Calculated properties

Cu3AsS3 (space group C2/c)
functional: r²SCAN shifted to the HSE06 gap
refractive index at 589 nm (at 50° from c): 3.45
refractive index at 589 nm (along b): 3.54
refractive index at 589 nm (at 32° from a): 3.65

K4US5 (space group I4, tetragonal)
functional: r²SCAN+rVV10 shifted to the HSE06 gap
refractive index at 589 nm (across c): 2.36
refractive index at 589 nm (along c): 2.28

C18H15NO4 (space group P-1, triclinic)
functional: r²SCAN+rVV10 shifted to the HSE06 gap
refractive index at 589 nm (at 35° from b): 1.54
refractive index at 589 nm (at 39° from a): 2.11
refractive index at 589 nm (at 26° from c): 2.27

Na3Ac2NpTe6 (space group C2/m, monoclinic)
functional: r²SCAN+rVV10 shifted to the HSE06 gap
refractive index at 589 nm (at 34° from c): 2.59
refractive index at 589 nm (at 44° from b): 2.77
refractive index at 589 nm (at 46° from b): 2.89